| Formula | Space group | Case | Theory | Remark | Result |
|---|---|---|---|---|---|
| AgYSSe(100) surface | P21 | 12.5 Å film | HSE06 | - | mean distance to the nearest neighbour 2.645 Å; distance between the film's outermost nuclei 10.97 Å; shortest distance between two atoms 2.587 Å |
| Mo5S6Se4 | Cm | 2D sheet, 2 layers | r2SCAN+D3(BJ) | - | mean distance to the nearest neighbour 2.430 Å; height between the outermost atoms 9.860 Å; mean spacing of the layers 6.341 Å |
| Mn2HfWO8 | Cmmm | (010) surface, 7.0 Å film | HSE06 | not the ground state | mean distance to the nearest neighbour 1.916 Å; distance between the film's outermost nuclei 6.105 Å; shortest distance between two atoms 1.802 Å |
| TiZrAs(100) surface | I4/mmm | 5.6 Å film | r²SCAN | - | mean distance to the nearest neighbour 2.708 Å; distance between the film's outermost nuclei 4.065 Å; shortest distance between two atoms 2.651 Å |
| MnTiF6 | Fm-3m | (001) surface, 15.8 Å film | HSE06 | - | mean distance to the nearest neighbour 1.885 Å; distance between the film's outermost nuclei 15.73 Å; shortest distance between two atoms 1.753 Å |
| Ir2HfSc2(11-20) surface | P-3m1 | 4.5 Å film | r²SCAN | - | mean distance to the nearest neighbour 2.561 Å; distance between the film's outermost nuclei 2.288 Å; shortest distance between two atoms 2.517 Å |
| LaGa3 | C2/m | (001) surface, 13.9 Å film | r²SCAN | - | mean distance to the nearest neighbour 2.719 Å; distance between the film's outermost nuclei 12.77 Å; shortest distance between two atoms 2.474 Å |
| PdRh2Ru(10-10) surface | R-3m | 7.7 Å film | r²SCAN | - | mean distance to the nearest neighbour 2.600 Å; distance between the film's outermost nuclei 7.011 Å; shortest distance between two atoms 2.492 Å |